We ran B3LYP-D4/C-PCM with 12 explicit outer waters on aqueous-phase [GeF(OH)(H2O)] (TPY-3 geometry, singlet spin state) and found that its average germanium–fluorine bond length is 1.917 Å, its average Ge–O distance to the hydroxo ligands is 1.875 Å, its average Ge–O distance to the coordinated water molecules is 2.005 Å, its number of H-bonds donated by the solute to the outer waters is 3 and its no. of H-bonds accepted from outer H₂O is 4.